## F substituting for Cu at the Σ5 (310)[001] symmetric tilt grain boundary in fcc Cu, one F atom per 0.20 nm² of boundary, pulled along its normal at 0 K with the lateral lattice held, 40-site bicrystal 3.6 Å across at its narrowest with boundaries 12 Å apart
r2SCAN results
remark: not checked against measurements
gain in theoretical tensile strength over the clean boundary (negative if weakened): -26.4 %

## Σ = 3 (111) symmetric tilt boundary about [11̄0] in bcc tungsten decorated with interstitial phosphorus, one P atom per 0.17 nm² of boundary, pulled along its normal at 0 K with the lateral lattice held, 30-site bicrystal 4.5 Å across at its narrowest with boundaries 14 Å apart
r2SCAN results
remark: not checked against measurements; less sure, as a step didn't converge; the boundary with P gave way in part first, so it may depend much on the loading steps
gain in theoretical tensile strength over the clean boundary (negative if weakened): -34.1 %